DFT results

Calculations on MnCr2Ta3 [Cmmm, no. 65] with mBEEF (remark: doubtful: it includes the strain energy of another functional's geometry) yield an energy of mixing from Cr5Mn and Ta5Mn in the Cmmm structure of -144.4 meV/atom.
With mBEEF, we obtain for MnCrTa4 [Amm2, no. 38] (remark: doubtful: it includes the strain energy of another functional's geometry) an energy of mixing from Cr5Mn and Ta5Mn in the Cmmm structure of -35.62 meV/atom.